| compound | space group | expt. | theory | ρ [g/cm^3] | mean nearest-neighbor separation [angstrom] | lattice parameter along the a axis [angstrom] | lattice constant c [angstrom] | mean distance between the barium site and the 6 closest atoms [angstrom] |
|---|---|---|---|---|---|---|---|---|
| BaMg2Bi2 | P-3m1, trigonal | density 5.95 g/cm³ (Al2CaSi2 type, X-ray density), a = 4.86, c = 8.22 Å (Al2CaSi2 type, X-ray diffraction) | DFT-PBEsol | 5.987 | 3.072 | 4.858 | 8.196 | 3.534 |